Simulation summary

When near-interfacial O_i defect in an a-ZrO₂/a-SiO₂ stack (within amorphous ZrO₂, 0.6 Å off interface 1, attached to 2 O in charge state q = +2, to 2 Si and 1 Zr in charge state q = -2) is calculated with TASK (remark: one site in one model; one charge is only metastable; the defect moves or rebonds away from this site; its depth differs with its charge; the same calculation in HSE06 missed its lab check), the transition level above valence band of amorphous ZrO2 (+2/+1) is -0.75 eV.